## non-crystalline In–Ga–Zn oxide with [In]:[Ga]:[Zn] = 1:3:6, O atom (bonded to 1 In, 1 Ga and 1 Zn; 3.73 Å from the defect) at an O vacancy with one H 2.9 Å away (charge -1; as H on metal; the missing O was bonded to 1 Ga and 2 Zn; the metals nearest to the vacant site are Ga at 1.5 Å, Zn at 1.7 Å, Zn at 1.8 Å, Zn at 2.7 Å and Ga at 3.3 Å)
r2SCAN results
remark: such values missed their lab check; a learned potential made the glass; metals trap two of the electrons, and in HSE06 such forms are almost never as stable as charge +1
¹⁷O QCC (C_Q): 4.82 MHz
quadrupolar asymmetry parameter ηQ: 0.46